First-principles data

Q: What does r2SCAN give for intermetallic Ag2PdCd in P4/mmm (remark: doubtful: the cell and its end members may not have kept one structure)?
A: The mixing enthalpy with respect to Pm-3m Ag3Cd and Pm-3m Pd3Cd is -81.82 meV per atom.